Q: What does PBEsol give for ordered CdS$_{0.25}$Se$_{0.75}$ [No. 8] (ε_[010] = +2%, uniaxial)?
A: The distance from cadmium to the furthest atom in its first coordination sphere is 2.639 Å and the mean transverse normal strain is -0.741 %.